Calculated properties

PET-MAD-S 1.6 (machine-learned potential) run on Cd4ZnHgSe5Te in Cm finished: compression modulus = 47 GPa
HSE06 run on TiPd5Cu2 in I4/mmm, (100) surface, 5.9 Å film (remark: doubtful: it includes the strain energy of another functional's geometry) finished: surface energy σ = 1.69 J/m2
WC run on MgNbRuAl in F-43m finished: electron band mass = 0.29 m_e
HSE06 run on Cu2HgSnSSe3 in Cm, germanium atom occupying a tin lattice site, 1 of 4 replaced finished: calculated largest energy gap near the Fermi level = 0.534 eV, calculated HOMO-LUMO gap = 0.534 eV